Task: estimate the GGA-PBEsol result for a (101) surface slab of Nb2Co (thickness ≈ 10 Å).
Answer: electron work function 4.2 eV

Q: What does HSE give for the (11-20) surface of Ti4GaC2S [P-6m2] (7.8 Å film)?
A: The electron work function is 3.2 eV.

Task: estimate the GGA-PBEsol result for the (1 0 0) surface plane of LaPt2B2C [I4/mmm, #139] (7.7-Å-thick slab).
Answer: electron work function 4.1 eV

Task: estimate the GGA-PBEsol result for the (1 1 0) surface plane of Ag3Cu7 [P4mm, #99] (3.9-Å-thick slab).
Answer: electron work function 4.8 eV

Q: What does LDA give for an atomically thin sheet of BiSb2Te4 [R-3m, #166] (1L)?
A: The electron work function is 4.5 eV.

Task: estimate the HISS result for the (100) surface of Co3Pt2Ni4 [C2/m] (11.4 Å film).
Answer: electron work function 4.4 eV

Q: What does GGA-PBEsol give for the (1 0 0) surface plane of MgPd2As [Cmcm, #63] (8.3-Å-thick slab)?
A: The electron work function is 4.4 eV.

Q: What does HSE give for the (1 1 0) surface plane of PtCu4 [I4/mmm, #139] (7.7-Å-thick slab)?
A: The electron work function is 4.7 eV.

Q: What does PBEsol+SOC give for a (001) surface slab of DyTiGe (thickness ≈ 8 Å)?
A: The electron work function is 2.8 eV.

Q: What does r²SCAN give for a sheet of Ti2SiAsTe2?
A: The electron work function is 4.8 eV.

Q: What does r²SCAN give for the (10-10) surface of Sc2SnN [P63/mmc] (14.1 Å film)?
A: The electron work function is 3.3 eV.

Q: What does rev-vdW-DF2 give for the (11-20) surface of HfZrAsP [P-3m1] (5.5 Å film)?
A: The electron work function is 4.3 eV.

Q: What does optPBE-vdW give for an atomically thin sheet of CrMnSe4 [P2/m, #10] (2 monolayers)?
A: The electron work function is 5.7 eV.

Task: estimate the HSE result for the (1 1 0) surface plane of ordered Hf0.8Ti0.2N [I4/m, #87] (14.9-Å-thick slab).
Answer: electron work function 2.6 eV

Q: What does r²SCAN give for a (100) surface slab of ZrRu2Si2 (thickness ≈ 8 Å, indices referred to the ordered cell, Pd substituted for the outermost Ru) (remark: doubtful)?
A: The electron work function is 4.7 eV.

Task: estimate the r²SCAN result for the (1 1 0) surface plane of AgCu3 [P4/mmm, #123] (11.4-Å-thick slab).
Answer: electron work function 4.3 eV

Q: What does OFR2 give for the (1 0 0) surface plane of La3Ni [Pnma, #62] (10.5-Å-thick slab)?
A: The electron work function is 2.9 eV.

Q: What does HSE give for the (1 0 0) surface plane of LaZnAl [Imm2, #44] (4.6-Å-thick slab)?
A: The electron work function is 3.5 eV.

Task: estimate the GGA-PBEsol result for the (1 0 1) surface plane of Ba3Ni2O6 [I4/mmm, #139] (3.8-Å-thick slab).
Answer: electron work function 3.8 eV

Task: estimate the HSE result for the (11-20) surface plane of Co3Ag [P-6m2, #187] (5.2-Å-thick slab).
Answer: electron work function 4.3 eV

Task: estimate the r²SCAN+D3(BJ)-ATM result for the (0 1 0) surface plane of In4HgTe3 [P2/c, #13] (8.7-Å-thick slab).
Answer: electron work function 4.7 eV

Q: What does WC give for the (1 1 0) surface plane of Nb2Rh2InSb [I-42d, #122] (4.3-Å-thick slab)?
A: The electron work function is 4.2 eV.

Task: estimate the v2-sregTM result for Bi substituting for Te (next to 2 V and 1 Zr) in a sheet of ZrV2Te6 (1 in 18) (remark: doubtful).
Answer: electron work function 5.0 eV

Task: estimate the r²SCAN+rVV10 result for a sheet of Ge2Si3C5 [Imm2] (1 layer) (remark: doubtful).
Answer: electron work function 4.7 eV

Task: estimate the r²SCAN+rVV10 result for an atomically thin sheet of TiZrTaSe6 [R3, #146] (1L).
Answer: electron work function 5.2 eV

Q: What does GGA-PBEsol give for the (1 0 0) surface plane of MgMnGe [P4/nmm, #129] (3.8-Å-thick slab)?
A: The electron work function is 4.1 eV.

Q: What does GGA-PBEsol give for the (0 1 0) surface plane of Cr4N [Fdd2, #43] (4.6-Å-thick slab) (remark: doubtful)?
A: The electron work function is 3.9 eV.

Task: estimate the HSEsol result for the (010) surface of V11Cr [Cmmm] (6.3 Å film).
Answer: electron work function 5.1 eV

Task: estimate the HSE12 result for the (001) surface of SrBiAs [Cmcm] (4.3 Å film).
Answer: electron work function 4.2 eV

Q: What does r²SCAN give for the (0 0 1) surface plane of ordered Cd0.8Hg0.2O [I4/m, #87] (7.1-Å-thick slab) (remark: doubtful)?
A: The electron work function is 5.1 eV.

Task: estimate the HSE result for the (10-10) surface plane of La3CoAl3Si2 [P-62m, #189] (6.1-Å-thick slab).
Answer: electron work function 3.0 eV

Q: What does HSE give for a (110) surface slab of Ca5Zn4Ge (thickness ≈ 10 Å, indices referred to the ordered cell, Mg substituted for the outermost Ca)?
A: The electron work function is 3.6 eV.